DFT results

[HSE06] MgO in No. 225, Ag-for-Mg substitution, charge +1, spin 1, about Oh symmetry, nucleus: Mg with 6 O at 2.08 to 2.13 Å, 3.01 Å from the atom with the most spin, mean of 12 alike (remark: the isotropic part lacks core polarization): smallest-magnitude principal value of the ²⁵Mg hyperfine tensor = 0.34 MHz, ²⁵Mg principal hyperfine coupling constant of intermediate magnitude = 0.56 MHz, largest-magnitude ²⁵Mg A-tensor eigenvalue = 0.64 MHz
[HISS] Ga dangling-bond site backed by three N and substituted with Ge, near the interface of SiO2 on the polar orientations of GaN, 0.6 Å into the GaN from interface 1, the Ga face, (0001), of GaN against SiO2 (remark: one site in one model; a hybrid's energy for a metal is a doubtful reference; not checked against measurements): passivation reaction energy (negative if exothermic) exchanging atoms with Ge and α-Ga (Fermi level at mid-gap of GaN) = 1.38 eV
[rev-vdW-DF2//r2SCAN+rVV10] otherwise bare GaAs(110), reaction PH3(g) + Cl* → PH2* + HCl(g) (exchange with a surface group; the molecule's H atom bonds to the surface group's Cl atom, and the rest of the molecule stays on the surface) at a surface Ga atom, a neighbouring As bears H, 1.35 nm² cell (remark: not checked against measurements; a lower path may exist; the barrier may be largely the molecule's release from another site): activation barrier from the adsorbed state = 1.47 eV, ETS relative to separated reactants = 0.61 eV, ΔE‡_rev (adsorbed products) = 0.01 eV, overall activation energy, largest rise from any state to a later one, with desorption included = 1.81 eV
[rev-vdW-DF2] Pt(CH3)3Cp adsorbed on Si-terminated PtSi(011) (axes b < a < c) precovered with 2.5 H per nm², 1.58 nm² cell: nearest surface Si distance from adsorbate C = 2.15 Å, longest intra-adsorbate Pt-C bond length = 2.37 Å, d_max(C-C) within the adsorbate = 1.48 Å